First-principles data

amorphous SiO2 with 4.1 OH per nm², reaction MoF6 → MoF5* + F* at a full inhibitor layer of butylphosphonic acid (bound by BuPO3H2 + OH* → PC4H10O3* + H2O; 3.4 per nm²), less one molecule per cell,, 1.45 nm² cell, gas at 10 Pa by transition-state theory on r²SCAN+rVV10 (remark: not checked against measurements; an unconfirmed saddle; one patch of a glass that a learned potential made; the product can fall back, so it assumes a further step that takes 1 s; the slab has a lower form; with estimated vibrations) -> log10 of net reaction events per site per second at 250 °C, disregarding competing reactions -11.5, log10 of net reaction events per site per second at 400 °C, disregarding competing reactions -12.1, log10 of net reaction events per site per second at 550 °C, disregarding competing reactions -12.5
clean W(110), reaction MoCl5 → MoCl4* + Cl* at a full inhibitor layer of dichlorodimethylsilane (bound by SiMe2Cl2 → SiC2H6* + 2 Cl*; 2.0 per nm²), 1.48 nm² supercell, gas pressure 10 Pa by transition-state theory on optB88-vdW//r²SCAN+rVV10 (remark: not checked against measurements; an unconfirmed saddle; the inhibitors move aside, over an unknown barrier; with estimated vibrations) -> log10 of net reaction events per site per second at 250 °C, disregarding competing reactions 4.1, log10 of net reaction events per site per second at 400 °C, disregarding competing reactions 4.1, log10 of net reaction events per site per second at 550 °C, disregarding competing reactions 4.0
clean Ru(0001), reaction [C2H3O2]* + Ru(dmbd)(CO)3 → [C2H3O2]Ru(dmbd)(CO)2* + CO (Ru(dmbd)(CO)3 = tricarbonyl(2,3-dimethylbutadiene)ruthenium) at a full inhibitor layer of acetic acid (bound by AcOH → C2H3O2* + ½ H2; 7.6 per nm²), 1.57 nm² supercell, gas pressure 10 Pa by transition-state theory on r²SCAN+rVV10 (remark: not checked against measurements; an unconfirmed saddle; with estimated vibrations) -> log10 of net reaction events per site per second at 150 °C, disregarding competing reactions -26.6, log10 of net reaction events per site per second at 250 °C, disregarding competing reactions -22.1, log10 of net reaction events per site per second at 350 °C, disregarding competing reactions -19.0
a-Al2O3 with a surface OH coverage of 7.2 per nm², reaction [C3H7O]* + MoCl5 → Cl* + [C3H7O]MoCl4 at a full inhibitor layer of isopropanol (bound by iPrOH + OH* → C3H7O* + H2O; 3.6 per nm²), less one molecule per cell,, 1.11 nm² supercell, gas pressure 10 Pa by transition-state theory on HSE06-D3(BJ)//r²SCAN+rVV10 (remark: not checked against measurements; an unconfirmed saddle; one patch of a glass that a learned potential made; the slab has a lower form; with estimated vibrations) -> log10 of net reaction events per site per second at 250 °C, disregarding competing reactions 4.1, log10 of net reaction events per site per second at 400 °C, disregarding competing reactions 3.7, log10 of net reaction events per site per second at 550 °C, disregarding competing reactions 2.8
amorphous HfO2 with 6.7 OH per nm², reaction O-H* + HfCl4 → O-HfCl3* + HCl at a full inhibitor layer of butylphosphonic acid (bound by BuPO3H2 + OH* → PC4H10O3* + H2O; 3.3 per nm²), 1.19 nm² cell, gas at 10 Pa by transition-state theory on HSE06-D3(BJ)//r²SCAN+rVV10 (remark: not checked against measurements; one patch of a glass that a learned potential made; the top may be a constrained point on the way into the layer; with estimated vibrations) -> log10 of net reaction events per site per second at 150 °C, disregarding competing reactions 2.1, log10 of net reaction events per site per second at 250 °C, disregarding competing reactions 3.1, log10 of net reaction events per site per second at 350 °C, disregarding competing reactions 2.5
amorphous Si3N4 with 4.3 NH2 and 4.3 NH per nm², carrying the product of N-H* + Ru(EtCp)(dmpd) → N-Ru(EtCp)* + Hdmpd, reaction Ru(EtCp)* + H2 → RuH(EtCp)* + H* (with that H on an atom that held the fragment), 1.16 nm² supercell, gas pressure 10 Pa by transition-state theory on r²SCAN+rVV10 (remark: not checked against measurements; a higher saddle may lie on the way; an unconfirmed saddle; from a constrained structure, not a true saddle; includes a rearrangement of the surface; its edge-sharing tetrahedra may be unusually reactive; one patch of a glass that a learned potential made; the precursor's own reaction is doubtful; the product can fall back, so it assumes a further step that takes 1 s; the reference surface relaxed to a lower form; the slab has a lower form) -> log10 of net reaction events per site per second at 150 °C, disregarding competing reactions -8.9, log10 of net reaction events per site per second at 250 °C, disregarding competing reactions -9.3, log10 of net reaction events per site per second at 350 °C, disregarding competing reactions -9.5, log10 of net reaction events per site per second at 450 °C, disregarding competing reactions -9.7
bare Mo(110), reaction ZnEt2 → ZnEt* + Et* (ZnEt2 = diethylzinc) at a full inhibitor layer of (dimethylamino)trimethylsilane (bound by SiMe3(NMe2) → SiC5H14N* + ½ H2; 2.0 per nm²), 1.54 nm² cell, gas at 10 Pa by transition-state theory on optB88-vdW//r²SCAN+rVV10 (remark: not checked against measurements; a lower path may exist; from a constrained structure, not a true saddle; the inhibitors move aside, over an unknown barrier; the top may be a constrained point on the way into the layer; with estimated vibrations) -> log10 of net reaction events per site per second at 150 °C, disregarding competing reactions 0.3, log10 of net reaction events per site per second at 250 °C, disregarding competing reactions 0.0, log10 of net reaction events per site per second at 350 °C, disregarding competing reactions -0.3
bare (100) face of TiN, reaction [C4H9S]* + WCl5 → Cl* + [C4H9S]WCl4 at a full inhibitor layer of butanethiol (bound by BuSH → C4H9S* + ½ H2; 5.6 per nm²), 1.78 nm² supercell, gas pressure 10 Pa by transition-state theory on r²SCAN+rVV10 (remark: not checked against measurements; from a constrained structure, not a true saddle; in the adsorbed product the ligand only bridges to the surface; other bonds change too; the reference layer relaxed to a lower form; the top may be a constrained point on the way into the layer; with estimated vibrations) -> log10 of net reaction events per site per second at 250 °C, disregarding competing reactions -21.2, log10 of net reaction events per site per second at 400 °C, disregarding competing reactions -16.7, log10 of net reaction events per site per second at 550 °C, disregarding competing reactions -13.8